First-principles data

Co₂Si (Pnma, no. 62), anti-site disordering, degree of long-range order 0.51 on a scale from 0 (random) to 1 (ordered), ferromagnetic initial guess by r2SCAN on PBEsol geometries (remark: any ferromagnetism of this host is weak, and may not be real; a cell changed shape, which a film might not allow; this functional tends to overestimate metals' moments) → mean size of an atom's magnetic moment 0.69 μB, largest size of an atom's magnetic moment 1.94 μB
TiSi (Pnma, no. 62), Ti randomly substituted for Si, 6.2 per 100 lattice sites, i.e. 12% of the Si sublattice, ferromagnetic initialization by DFT-PBEsol (remark: relaxed without spin) → mean size of an atom's magnetic moment 0.00 μB, largest size of an atom's magnetic moment 0.02 μB
CoSi (P213), randomly placed interstitial C atoms, 3.1 per 100 lattice sites, begun with parallel moments by DFT-PBEsol (remark: the interstitials may not be on their most stable site) → mean size of an atom's magnetic moment 0.00 μB, largest size of an atom's magnetic moment 0.00 μB
CoAl (Pm-3m, no. 221), C atoms randomly occupying interstitial sites, 2.8 for every 100 sites of the host lattice, starting from ferromagnetic order by DFT-PBEsol → mean size of an atom's magnetic moment 0.08 μB, largest size of an atom's magnetic moment 0.69 μB
amorphous Ni45Al30O25, melt-quenched, begun with parallel moments by LDA on PBEsol geometries (remark: its elements have begun to separate, so it may depend on the cell's size; a learned potential made the glass) → mean size of an atom's magnetic moment 0.02 μB, largest size of an atom's magnetic moment 0.44 μB
non-crystalline Ni₃Al, quenched melt, initial moments set parallel by DFT-PBEsol (remark: a learned potential made the glass) → mean size of an atom's magnetic moment 0.00 μB, largest size of an atom's magnetic moment 0.01 μB